{"formula": "Ta3Mn2", "sg": "R-3m", "xc": "PET-OMat-S (machine-learned potential)", "bulk modulus B_0 [GPa]": 215}
{"formula": "In2Al2PBi3", "sg": "P3m1", "xc": "SOGGA", "bulk modulus B_0 [GPa]": 46}
{"formula": "trigonal Cu3Te2", "sg": "No. 164", "xc": "PBEsol", "bulk modulus B_0 [GPa]": 83}
{"formula": "tetragonal Gd3HfO", "sg": "No. 115", "xc": "MACE-MPA-0 (machine-learned potential)", "bulk modulus B_0 [GPa]": 88}
{"formula": "monoclinic SrCa5Ga4As8", "sg": "No. 5", "xc": "PBEsol", "bulk modulus B_0 [GPa]": 50}
{"formula": "InGaAlSb3", "sg": "Cm", "xc": "PET-OMAD-S (machine-learned potential)", "bulk modulus B_0 [GPa]": 46}
{"formula": "Mg2Ge2PBiAs2", "sg": "C2", "xc": "MACE-MPA-0+D3(BJ) (machine-learned potential)", "bulk modulus B_0 [GPa]": 54}
{"formula": "triclinic Mg2Zn3CdSe4Te2", "sg": "No. 1", "xc": "PET-OMAD-S (machine-learned potential)", "bulk modulus B_0 [GPa]": 50}